Computed values

- Pb₄CdSTe₄ in No. 166: HSE06 length of lattice vector a 4.468 Å, lattice parameter c 54.62 Å, mass density 7.827 g/cm³, average nearest-neighbor distance ⟨dNN⟩ 3.117 Å, shortest Te nearest-neighbour distance 3.062 Å, longest center-to-vertex distance in the Te coordination polyhedron 3.249 Å
- Ca₂RhCuGa in No. 44: r²SCAN length of lattice vector a 4.174 Å, unit cell dimension b 9.015 Å, lattice parameter c 5.452 Å, mass density 5.121 g/cm³, average nearest-neighbor distance ⟨dNN⟩ 2.713 Å, shortest Ca nearest-neighbour distance 3.043 Å